Calculated properties

Crystal; System; Functional; Remark; log10 of the prefactor of the reaction from the adsorbed state in s⁻¹ at 250 °C; log k (base 10, k in s⁻¹) for the surface reaction from the adsorbed state at 250 °C
non-crystalline RuO2 skin on Ru(0001) carrying 3.8 OH groups per nm² (native oxide of ruthenium, modelled); "reaction RuCp2 → C10H9Ru* + H* (by C-H scission; RuCp2 = bis(cyclopentadienyl)ruthenium), in-plane cell area 1.57 nm², pressure of the gas 10 Pa"; transition-state theory on r2SCAN+rVV10; "this method missed its lab check on sticking probabilities; a higher saddle may lie on the way; a lower path may exist; one patch of a glass that a learned potential made; with estimated vibrations"; 10.9; -4.1
bare W(110); "reaction ZrCp(NMe2)3 → Zr(C5H5)(NMe2)2* + NMe2* (ZrCp(NMe2)3 = (cyclopentadienyl)tris(dimethylamido)zirconium) at a full inhibitor layer of butanethiol (bound by BuSH → C4H9S* + ½ H2; 6.1 per nm²), 1.48 nm² cell, gas at 10 Pa"; transition-state theory on r2SCAN+rVV10; "not checked against measurements; a surface atom is drawn up, over an unknown barrier; from a constrained structure, not a true saddle; with estimated vibrations"; 8.5; -85.0